Computed values

GeSi5 [#6] | MACE-MPA-0 (machine-learned potential) | volume 20.9 Å³ per atom
HfSiC2 [#156], Ga_Si (site 3 of 3), 1/9 substitution | HSE03 | theoretical widest gap near the Fermi level 1.133 eV | theoretical gap between filled and empty levels 0.000 eV
ZrSnGe2O8 [#2] | GGA-PBE | formation energy -1.94 eV per atom
C1b MnPtSb, Sb_Mn⁰, cell size N_atoms = 24 | r²SCAN | net spin moment of the cell 29.91 μB | largest spin moment on one atom 4.155 μB